DFT results

With r2SCAN meta-GGA, we obtain for Y5SnSe4 (I4/m) an a-axis lattice constant of 9.283 Å and a lattice parameter c of 5.867 Å.
Calculations on a neutral Ca vacancy (14-fold site) in Ca3Pt3Cu (Cmcm) (42-atom cell) with DFT (PBEsol) yield a near-Fermi-level density of states (DOS, window half-width ≈ 0.4 eV) of 0.434 states/eV per atom.
Calculations on the (001) facet of LaAu6 (C2/c) (d_slab = 8.9 Å) with HSE06 hybrid DFT yield a near-Fermi-level density of states (DOS, window half-width ≈ 0.2 eV) of 0.224 states/eV per atom.
Calculations on a neutral selenium monovacancy in Y6Ge3Se2Te (C2/m) (36-atom supercell) with r2SCAN meta-GGA yield a mean outward relaxation of the nearest neighbours around the defect of 0.063 Å and a largest atomic shift in the host crystal of 0.081 Å.
With HISS, we obtain for the (010) facet of RbSbF3Br (P-1) (d_slab = 6.8 Å) a calculated band gap of 5.54 eV.
Calculations on palladium incorporated on the tungsten sublattice (site 2 of 2) in TiW2NbO8 (Pmm2) (substituted fraction x = 1/4) with DFT (PBEsol) (remark: doubtful: the average over energy may be far from the value at the Fermi level itself, and can even change the other way) yield a near-Fermi-level density of states (DOS, window half-width ≈ 0.4 eV) of 0.409 states/eV per atom.
Calculations on carbon incorporated on the nitrogen sublattice in Ca8PN4 (F-43m) (C doping level: 25%) with HSE06 hybrid DFT (remark: doubtful: the average over energy may be far from the value at the Fermi level itself, and can even change the other way) yield a near-Fermi-level density of states (DOS, window half-width ≈ 0.4 eV) of 0.403 states/eV per atom.
Calculations on TaFe4Cd (F-43m) with DFT (PBEsol) yield an average volume per atom of 12.8 Å³ per atom.